8-cation-layer free-standing (100) slab of NaCl-type MgO (Fm-3m), double-sided adsorption, 2 H2O per side per (2×2) cell of 35 Å² by one-shot HSE06 on r2SCAN+rVV10 orbitals and geometries (remark: not checked against measurements) → energy relative to the bulk rock salt (Fm-3m) phase and free H2O at 0 K 64.6 meV per cation